Computed values

sudovikovite (PtSe2), neutral interstitial Pt (Pt_i), supercell size: 27 atoms / OFR2 / electronic density of states near the Fermi level (within about 0.4 eV): 0.343 states/eV per atom
ordered Zr0.5Ti0.5I2.5Br0.5 [Cm] / optB88-vdW / electronic density of states near the Fermi level (within about 0.4 eV): 0.498 states/eV per atom / spin polarization near EF: 51.14 % / energy of mixing ΔE_mix (reference states: Zr2I5Br and Ti2I5Br, both in space group Amm2): -8.495 meV per atom
V2Te9 [C2/c] / rVV10 / electronic density of states near the Fermi level (within about 0.4 eV): 0.448 states/eV per atom
MgHf12Al3 [P4/mmm], neutral H interstitial, 32-atom cell / rev-vdW-DF2 / electronic density of states near the Fermi level (within about 0.4 eV): 0.781 states/eV per atom
Nb5Mo5Si6 [P1], neutral Si vacancy defect (VSi) (site 4 of 5), supercell size: 32 atoms / BEEF-vdW / electronic density of states near the Fermi level (within about 0.4 eV): 0.629 states/eV per atom
Zr4TeSe3 [Pmm2] / mBEEF / electronic density of states near the Fermi level (within about 0.4 eV): 0.397 states/eV per atom
Mo2CoAl9 [P1], neutral Al vacancy defect (VAl) (site 1 of 5), supercell size: 36 atoms / SCAN+rVV10 / electronic density of states near the Fermi level (within about 0.4 eV): 0.479 states/eV per atom
Hf4C2SbTe [P-6m2], N atom occupying a C lattice site (NC), 1 out of 8 / HSE06 / electronic density of states near the Fermi level (within about 0.4 eV): 0.251 states/eV per atom
Y2AgGa9 [P4/mmm], neutral Ga vacancy defect (VGa) (site 2 of 4), supercell size: 24 atoms / LDA / electronic density of states near the Fermi level (within about 0.4 eV): 0.379 states/eV per atom
LaPdGaAl [R3m], Cd substituting for Ga, 1 in 8 / r2SCAN / electronic density of states near the Fermi level (within about 0.4 eV): 0.664 states/eV per atom
Hf2Zr2NbS10 [P-3m1] / LDA / electronic density of states near the Fermi level (within about 0.4 eV): 0.221 states/eV per atom
BaRu2O8 [C2/m] / r2SCAN / electronic density of states near the Fermi level (within about 0.4 eV): 0.452 states/eV per atom / spin polarization near EF: 87.11 % / largest local spin magnetic moment μ_spin: 0.455 μB
PtSeTe [P3m1], neutral Te vacancy (site 1 of 5), 45-atom cell / r2SCAN / electronic density of states near the Fermi level (within about 0.4 eV): 0.329 states/eV per atom
Ba2MgAg7 [P-4m2] / PBEsol / electronic density of states near the Fermi level (within about 0.4 eV): 0.421 states/eV per atom
Hf2Ni12P7 [P-6], W atom occupying a Hf lattice site (WHf) (18-fold site), 1 out of 4 / r2SCAN+SOC / electronic density of states near the Fermi level (within about 0.4 eV): 0.422 states/eV per atom
In8N3As5 [I-4m2], neutral As vacancy (site 1 of 2), 32-atom cell / HSE06 / electronic density of states near the Fermi level (within about 0.4 eV): 0.100 states/eV per atom